DFT results

When ordered Ga1.5Al0.5O3 [Cm, #8] (-0.8% uniaxial strain along [010]) is calculated with PBE, the mean electron mass is 0.26 m_e. When RuO4 [C2/c] is calculated with rev-vdW-DF2, the mean electron mass is 2.44 m_e. When Lu2InGaO6 [P-6m2] is calculated with PBE, the mean electron mass is 0.33 m_e. We ran MS2 on LiMg6GaO8 (lithium magnesium gallium oxide) [P4/mmm, #123] (-1% uniaxial strain along [110]) and found that its mean electron mass is 0.42 m_e. When ordered Ge0.5Si0.5O2 [C2, #5] (-1.5% uniaxial strain along [001], other dimensions held) is calculated with PBE+D3(BJ), the mean electron mass is 0.64 m_e. We ran PBE on ordered Al1.5Ga0.5S3 [R3, #146] and found that its mean electron mass is 0.72 m_e. We ran PBEsol on CsLiNb2O6 [P4/mmm] and found that its mean electron mass is 0.38 m_e. When HfSn3S8 (hafnium tin sulfide) [R-3m, #166] (+1% biaxial strain in the (0001) plane) is calculated with PBEsol, the mean electron mass is 0.43 m_e. When BaAl2SnO6 (barium aluminum tin oxide) [R32, #155] (at 4.5 GPa) is calculated with PBE, the mean electron mass is 0.19 m_e. We ran PBE on Rb2FCl [Pma2, #28] and found that its mean electron mass is 0.49 m_e. When tetragonal Sr2MgWO6 (-1% uniaxial strain along [001]) is calculated with PBE (remark: doubtful), the mean electron mass is 1.22 m_e. When Zn3InScO6 (zinc indium scandium oxide) [R3m, #160] is calculated with PBE, the mean electron mass is 0.22 m_e. When Mg5ZnO6 [C2/m] (+1.2% biaxial strain in the (001) plane) is calculated with PBE+D3, the mean electron mass is 0.32 m_e. We ran PBE+D3 on La2LuAlO6 [C2/m] (+0.8% uniaxial strain along [001]) and found that its mean electron mass is 0.86 m_e. We ran r2SCAN on AlIn3N4 [Cm] (-2.25% biaxial strain in the (010) plane, other dimensions held) and found that its mean electron mass is 0.13 m_e. We ran r2SCAN on ordered Sn0.125Si0.875C [P3m1, #156] and found that its mean electron mass is 0.37 m_e.